Simulation summary

Calculations on SiH<sub>4</sub>* → SiH<sub>3</sub>* + H* on F-precovered, Si-terminated tetragonal WSi<sub>2</sub>(112) (16.9 F/nm²) (slab cell with a surface area of 1.24 nm²) with harmonic transition-state theory on r2SCAN+rVV10//rev-vdW-DF2 (remark: the same calculation in rev-vdW-DF2 missed its lab check on clean surfaces' barriers; the surface itself rearranges; the layer rearranges into a lower form than its reference; the layer rearranges into a higher form than its reference, and a lower one may exist; the layer has a lower arrangement that the search missed; may include a further rebuilding of the surface) yield a log10 of the reverse rate coefficient in s⁻¹ per surface site at 300 °C, for unit coverages of the reacting species of -2.2.

With harmonic transition-state theory on optB88-vdW//rev-vdW-DF2, we obtain for the surface reaction SiHCl<sub>3</sub>* → SiHCl<sub>2</sub>* + Cl* over Si-terminated Mo<sub>3</sub>Si(110) with a preadsorbed Cl density of 8.9 per nm² (slab cell with a surface area of 1.35 nm²) (remark: the same calculation in rev-vdW-DF2 missed its lab check on clean surfaces' barriers; the layer rearranges into a higher form than its reference, and a lower one may exist; the saddle has no imaginary mode on a rigid slab; the surface itself rearranges; DFT didn't follow the whole path; the saddle is mainly another motion than the bond's breaking) a log10 of the reverse rate coefficient in s⁻¹ per surface site at 300 °C, for unit coverages of the reacting species of 2.7.

With harmonic transition-state theory on RPBE//rev-vdW-DF2, we obtain for the bond scission step SiHCl<sub>3</sub>* → SiHCl<sub>2</sub>* + Cl* on the Ni/Si-terminated (111) facet of NiSi decorated with Ni adatoms at 7.8 nm⁻² (slab cell with a surface area of 1.16 nm²) (remark: an adsorbed state may be short-lived; only an estimate, as no saddle converged) a log10 of the reverse rate coefficient in s⁻¹ per surface site at 300 °C, for unit coverages of the reacting species of 0.8.

Calculations on the reaction SiH3Cl* → SiH2Cl* + H* on Ni-terminated δ-Ni2Si(100) (axes b < a < c) precovered with 5.7 CO per nm² (1.05 nm² cell) with harmonic transition-state theory on r2SCAN+rVV10//rev-vdW-DF2 (remark: the same calculation in rev-vdW-DF2 missed its lab check on clean surfaces' barriers; the layer rearranges into a higher form than its reference, and a lower one may exist) yield a log10 of the reverse rate coefficient in s⁻¹ per surface site at 300 °C, for unit coverages of the reacting species of 12.2 and a log10 of the reactive sticking coefficient at 300 °C, neglecting site blocking by the layer of 0.0.

Calculations on the reaction HCOOH* → HCOO* + H* on Ir(211) precovered with 9.1 CO per nm² (1.09 nm² cell) with harmonic transition-state theory on RPBE//rev-vdW-DF2 yield a log10 of the reverse rate coefficient in s⁻¹ per surface site at 300 °C, for unit coverages of the reacting species of 5.9.

With harmonic transition-state theory on r2SCAN+rVV10//rev-vdW-DF2, we obtain for SiI<sub>3</sub>OCH(CH<sub>3</sub>)<sub>2</sub>* → SiI<sub>2</sub>OCH(CH<sub>3</sub>)<sub>2</sub>* + I* on the Si/Ti-terminated C54-TiSi<sub>2</sub>(131) surface (lattice parameters a < b < c) (remark: the same calculation in rev-vdW-DF2 missed its lab check on barriers; it probably has a faster way to split) a log10 of the reverse rate coefficient in s⁻¹ per surface site at 300 °C, for unit coverages of the reacting species of 0.7 and a log10 of the fraction of gas-phase collisions with the surface that lead to reaction at 300 °C of 0.0.

Calculations on W(C<sub>6</sub>H<sub>6</sub>)<sub>2</sub>* → W(C<sub>6</sub>H<sub>6</sub>)* + C<sub>6</sub>H<sub>6</sub>* on W(110) with harmonic transition-state theory on r2SCAN+rVV10//rev-vdW-DF2 (remark: the same calculation in rev-vdW-DF2 missed its lab check on barriers; an adsorbate's ring lies on the surface, and has nearly left its metal; the path may rise further; only an estimate, as no saddle converged) yield a log10 of the reverse rate coefficient in s⁻¹ per surface site at 300 °C, for unit coverages of the reacting species of -37.0.

Calculations on the reaction MoO(acac)2(OH)* → MoO2(acac)2* + H* on Mo(321) (acac: acetylacetonate) with harmonic transition-state theory on optB88-vdW//rev-vdW-DF2 (remark: the same calculation in rev-vdW-DF2 missed its lab check on barriers; a lower minimum than the products' lies just after the saddle) yield a log10 of the reverse rate coefficient in s⁻¹ per surface site at 300 °C, for unit coverages of the reacting species of 3.9.